First-principles data

Formula, Case, Method, Remark, Smallest-magnitude principal value of the ²⁷Al hyperfine tensor [MHz], Intermediate-magnitude principal value of the ²⁷Al hyperfine tensor [MHz], Largest-magnitude principal component of A(²⁷Al) [MHz]
AlN, "Al-on-N antisite defect, charge +1, spin 3/2, about C3v symmetry, nucleus: Al with 4 N at 1.85 to 1.95 Å and 1 Al at 2.61 Å, 4.58 Å from the atom with the most spin, mean of 3 alike", HSE, the isotropic part lacks core polarization, 4.52, 4.75, 6.78
sapphire (Al2O3), "Si atom occupying an Al lattice site, charge 0, spin 1/2, about C3 symmetry, nucleus: Al with 6 O at 1.80 to 1.98 Å, 3.7 Å from the atom with the most spin, mean of 3 alike", HSE, this charge is never the stable one; the isotropic part lacks core polarization, 10.4, 11.1, 13.4